Calculated properties

ordered CsZnSb0.5P0.5 (P-6m2)
functional: TPSS
calculated band gap: 0.00 eV

LaCrO4 (I41/a), spins ferromagnetic
functional: PBEsol+SOC
calculated band gap: 0.00 eV